Task: estimate the r²SCAN+rVV10 result for the calcium lanthanum antimonide Ca₃LaSb₃ in R3c.
Answer: E_f -1.3 eV/atom